Computed values

With DFT-HSE06, we obtain for the point defect Ru_Si in silicon carbodiimide nitride (#41) a nearest-neighbor Ru-N distance (charge state -2) of 2.03 Å, an off-center displacement of Ru (charge state -2) of 0.50 Å, a nearest-neighbor Ru-N distance (charge state -3) of 1.93 Å and an off-center displacement of Ru (charge state -3) of 0.81 Å.